Computed values

zirconium(III) nitride (ZrN) (Fm-3m), Zr-site vanadium by r²SCAN (remark: not checked against measurements) → dissolution energy of V with elemental bulk V and Zr as reference states 1.55 eV
oxygen interstitial close to the amorphous ZrO2/amorphous Al2O3 interface, site 0.2 Å deep on the a-Al2O3 side of interface 2, coordination 1 Al + 1 O + 2 Zr for q = 0, 2 Al + 1 Zr for q = -2 by r²SCAN (remark: one site in one model; a metastable level in HSE06; the defect moves or rebonds away from this site; not converged with the cell's size; its depth differs with its charge; the same calculation in HSE06 missed its lab check) → -1/-2 trap level above the valence band edge of amorphous ZrO2 1.05 eV
compacted amorphous SiO2, reaction Si-O + H2 → Si-H + H-O of one molecule with one Si-O bond, host alone without the guest molecule, one representative 1.62 Å bond in a 137° Si–O–Si linkage, with 4 O ligands on the Si to be attacked and 2 Si on the leaving O by r2SCAN+rVV10 (remark: the glass is a bond-switching model) → Bader charge on Si at the site of attack 3.27 e, Bader charge q(O) of the leaving atom -1.63 e
CuAu-I ordered In0.5Ga0.5As, In on the As site (In_As), atomically ordered alloy, global-minimum geometry for each charge state q by HSE (remark: the spin is unsure; a charge isn't stable at this strain; not checked against measurements) → formation enthalpy change of the defect in charge state +1 with -2% equibiaxial strain in the (001) plane, Fermi energy at the valence-band edge 128 meV
wurtzite GaN (P63mc), Fe on Ga's site next to P on N's site, charge +1, spin 2, about C3v symmetry by PBEsol on HSE06 geometries (remark: may be spin-contaminated) → sum of Fe atomic spin populations 3.10 electrons, sum of Ga atomic spin populations 0.19 electrons, sum of N atomic spin populations 0.75 electrons, sum of P atomic spin populations -0.04 electrons
indium gallium zinc oxide (InGaZnO4) (P2/m), N–H complex (N_O–H_i), with an ordered cation distribution, O site with local environment 2 Ga + 2 Zn, mean neighbour distance 2.03 Å, net spin moment 1 μB when the charge is +1 and 0 μB when it is 0, in a metastable geometry when it is 0 by HISS (remark: one charge is never the lowest (negative U); the pair isn't bound at some charges; this method missed its lab check) → (+/0) CTL above the VBM 2.04 eV, donor ionization energy (+/0) 2.00 eV
aqueous [Ti(H2PO4)(OH)(H2O)4]⁺, octahedral, doublet, ligand bound by 1 phosphoryl O, protonated at phosphoryl O ×2; ligand, in any protonation state: phosphate by B3LYP-D4/C-PCM with no outer waters → bond distance between Ti and the ligand's phosphoryl O 2.051 Å, Ti–O distance to the hydroxido ligand 1.831 Å, shortest Ti–O(aqua) bond length 2.108 Å, longest Ti–water bond distance 2.202 Å
interstitial hydrogen at the coincidence interface joining the (110) face of tetragonal MoSi2 to the nitrogen-terminated (0001) face of TaN in the WC structure, solute coverage 1 atom per 0.71 nm², 4:9 coincidence cell, 0.1° rotation, TaN strained 2.8% and 2.5% by r²SCAN (remark: this method missed its lab check; an idealized interface, with no sites tried inside the TaN; the fracture surfaces are metastable; the host has moments that may be an artifact) → ΔW_sep per solute atom (Rice-Wang), solute on the MoSi2 fracture surface, negative for embrittlement -0.48 eV, change in work of separation per unit area, solute on the MoSi2 fracture surface -0.11 J/m²
4L WS2 (AbA/BcB/CbC/BaB), bottom-up stacking notation, uppercase anions by rev-vdW-DF2 (remark: not checked against measurements; this method probably binds layers somewhat too strongly) → interlayer binding energy per van der Waals gap 22.61 meV Å⁻²
non-crystalline In-Ga oxide of metal composition In:Ga = 2:1, O atom (bonded to 2 In and 2 Ga at 1.89 to 2.31 Å), quenched structure 6, no defects by LAK on r2SCAN geometries (remark: such values missed their lab check; a learned potential made the glass) → C_Q (e²qQ/h) of ¹⁷O 2.31 MHz
amorphous In-Ga-Zn oxide (In:Ga:Zn = 2:3:1), O atom (bonded to 1 In and 2 Ga; 2.62 Å from the defect) at interstitial H (charge -1; as a hydroxyl; nearest metals Ga at 2.3 Å, Zn at 2.5 Å, In at 2.6 Å, Ga at 3.1 Å and In at 3.1 Å) by r²SCAN (remark: not checked against measurements; a learned potential made the glass; metals trap two of the electrons, and in HSE06 such forms are almost never as stable as charge +1; includes a lasting rearrangement of the glass; without the cell's charged background, about 0.2 eV higher per unit of positive charge; with the core hole its sign may differ) → initial-state O 1s binding energy relative to the average for oxygen in the defect-free film -0.25 eV, defect-induced initial-state shift in the O 1s binding energy of the same atom -0.02 eV
interstitial O near the interfaces of the Si(001)/SiO2/Hf0.5Zr0.5O2 stack, 0.6 Å into Si from interface 1, upper Si(001)/SiO2 interface, 2 Si bonds at q = 0, 2 Si bonds at q = -2 by HSE (remark: one site in one model; a metastable level; its rebonding leaves an atom further out short of a bond; not converged with the cell's size; its depth differs with its charge; this method missed its lab check) → -1/-2 trap level above the silicon valence band edge 0.87 eV, CTL (-1/-2) depth below the Si CBM 0.25 eV, -1/-2 trap level above the valence band edge of amorphous SiO2 4.73 eV, E_CBM(a-SiO2) − ε(-1/-2) 2.74 eV, -1/-2 trap level above the valence band edge of amorphous Hf0.5Zr0.5O2 3.98 eV, E_CBM(a-Hf0.5Zr0.5O2) − ε(-1/-2) 1.33 eV
OH-terminated β-Ga2O3(010) with 5.8 terminal and 5.8 bridging hydroxyls per nm², Cl atom (in Cl3Zr; bonded to Zr; accepting an H bond from O) of the adsorbed product of the step O-H* + ZrCl4 → O-ZrCl3* + HCl, 0.73 nm⁻² coverage by r2SCAN on r2SCAN+rVV10 geometries (remark: the product may have lower forms) → ground-state Bader charge of Cl -0.68 e, Bader charge on core-ionised Cl, counting the hole's positive charge 0.02 e, extra electrons in the adsorbate's Bader volumes with the core hole relative to the ground state (overestimate of charge transfer) 0.22
H-terminated Ge(100)-(2×1) (one H per dimer atom), O atom (in HO3Ru; bonded to Ru) of reacted RuO4 (split into GeHO3Ru (with GeH from the slab, on Ge) and O (on Ge)), 0.78 nm⁻² coverage by HSE06 ΔSCF on r2SCAN+rVV10 geometries (remark: not checked against measurements; other products may be lower; less sure, as electrons probably drifted into a level that the hole pulls down) → O 1s BE shift (reference: O attached to Ru in RuO4 vapor) -4.28 eV
Ir(111), with a quarter layer of O in fcc hollows (2×2), Cl atom (bonded to Si, and to Ir of the surface) of intact adsorbed SiMe2Cl2, coverage 0.98 per nm² by PBEsol ΔSCF on r2SCAN+rVV10 geometries (remark: its lab check passed, but had no case like this; at best metastable, as a reacted form is lower) → EB(Cl 2p3/2) (EF = 0, calibrated to one experimental line) 199.27 eV
near-interface Ge dangling bond backed by three O, GeO2 on Ge(001), 3.7 Å into the amorphous GeO2 from interface 2, total charge 0, reaction: Ge-H + NH3 → Ge-NH2 + H2 by r2SCAN + harmonic transition-state theory (remark: one path at one site in one model; the bonds that change differ from those named; more than one step, with one saddle converged; only H's modes are counted, with one too many at the saddle; no tunnelling; not checked against measurements) → hydrogen-to-deuterium isotope effect on the forward reaction rate at 125 °C 2.0, hydrogen-to-deuterium isotope effect on the forward reaction rate at 400 °C 1.4
Co occupying a Si site at the coincidence-site-lattice Σ5 (310)[001] symmetric tilt boundary in fluorite NiSi2, 0.92 nm² per solute atom by RPBE (remark: not checked against measurements) → minimum segregation energy over all sites, relative to a substitutional site in bulk NiSi2 (negative if bound) -0.10 eV
In2O3 (Ia-3) with Ce on 6.25% of the In sites (1.9×10²¹ cm⁻³), periodic array of neutral dopants, site beside 6 O, at the undoped r2SCAN lattice, site symmetry 2, no spin-orbit coupling by HSE06 on r2SCAN geometries (remark: this method missed its lab check; another form is close in energy, and other methods may prefer it; dopant states pin the Fermi level, so the carrier count is an estimate) → Moss–Burstein shift from rigid-band filling of the pure host to the same electron concentration 0.647 eV, rigid-band electron optical effective mass of the undoped host at equal carrier density 0.299 mₑ, unscreened intraband plasma energy ħω_p of the dopant-free host with the Fermi level rigidly shifted to the same electron density 1.19 eV
bare (110)-oriented InP substrate, etch step HF(g) → F (on 1 In) + H (on 1 P) (HF splitting its H-F bond, starting over In and P), simulation cell of 1.47 nm² by transition-state theory on rev-vdW-DF2//r2SCAN+rVV10 (remark: not checked against measurements) → log₁₀[k(25 °C)/s⁻¹] for reaction from the adsorbed complex 10.5, log₁₀[k(250 °C)/s⁻¹] for reaction from the adsorbed complex 11.3, log₁₀[k(600 °C)/s⁻¹] for reaction from the adsorbed complex 11.7
carbon (C) (Fd-3m), Mg–vacancy complex (Mg_C–v_C), charge -1, spin 3/2, about C2h symmetry, nucleus: Mg with 6 C at 2.06 to 2.09 Å, part of the defect, 2.08 Å from the atom with the most spin by PBEsol on HSE06 geometries (remark: the ground state is unsure; not a gapped ground state in this method; the isotropic part lacks core polarization) → A_iso(²⁵Mg) 3.94 MHz, axial component b of the ²⁵Mg hyperfine tensor (A∥ = A_iso + 2b) -1.77 MHz
theta-aluminum(III) oxide, interstitial H atom (H_i), total spin moment of 0 μB in the +1 charge state and 1 μB in the 0 charge state by HSE06 + one-dimensional multiphonon theory (remark: one charge is never the lowest (negative U); such values missed their lab check badly, and real capture can be far faster) → σp (direct multiphonon, 300 K, q = 0) 3.6e-17 cm², σp (direct multiphonon, 150 K, q = 0) 3.9e-17 cm², σp (direct multiphonon, 450 K, q = 0) 4.4e-17 cm², hole capture coefficient Cp at 300 K by direct multiphonon capture, initial charge state 0 1.6e-10 cm³/s, Ea(σp) near 300 K, q = 0 before capture 0.01 eV
Cl adatom on Ta(100) by RPBE (remark: the same calculation in r2SCAN+rVV10 missed its lab check on barriers) → Ea for hopping along the fast-diffusion direction 0.121 eV
monoclinic zirconium(IV) oxide (P2_1/c), Zr-site Pt (Pt_Zr), net magnetization 1 μB (q = -1), 0 μB (q = -2), metastable geometry for q = -1 by HISS (remark: one charge is never the lowest (negative U); such barriers missed their lab check, and real ones can be far lower) → classical electron-capture energy barrier from the crossing of the configuration-coordinate curves, initial charge -1 1.01 eV, electron capture barrier from Marcus theory (initial charge state -1) 1.06 eV
3C-SiC (F-43m), Mg on Si's site, 3C polytype, charge 0, spin 1, about C3v symmetry, nucleus: Mg with 4 C at 2.04 to 2.14 Å, part of the defect, 2.13 Å from the atom with the most spin by DD-PBE0 on HSE06 geometries (remark: the isotropic part lacks core polarization) → A_iso(²⁵Mg) 8.15 MHz, axial component b of the ²⁵Mg hyperfine tensor (A∥ = A_iso + 2b) 1.76 MHz